First-principles data

[hybrid DFT (HSE06)] FrAgCu2S2 (C2/c, #15), P-1 order (remark: doubtful: it includes the strain energy of another functional's geometry): energy relative to the C2/m order with 67% unlike pairs = 0.120 meV/atom